{"formula": "Ba3Li2Zn", "sg": "P4/mmm", "xc": "HSE06 hybrid DFT", "lowest zone-center optical phonon frequency (negative if imaginary) [cm^-1]": 33.89}
{"formula": "FeSi2", "sg": "P4/mmm", "xc": "r2SCAN meta-GGA", "lowest zone-center optical phonon frequency (negative if imaginary) [cm^-1]": 240.2}